Calculated properties

r2SCAN+rVV10 gives adsorbed BCl<sub>3</sub> on a-Si<sub>2</sub>N<sub>2</sub>O with coverages of 1.7 nm⁻² NH<sub>2</sub>, 3.4 nm⁻² OH and 3.4 nm⁻² NH (adsorbed as the whole molecule, 0.85 per square nanometre) (remark: one small patch, and a learned potential made the glass; the surface is metastable, as it has a lower form; a bond of the surface opens) a minimum B-O distance between adsorbate B and surface O of 1.40 angstrom, a shortest H···Cl hydrogen-bond distance (surface N-H donor) of 2.11 angstrom and a largest Δr(B–Cl) upon adsorption of 0.210 angstrom.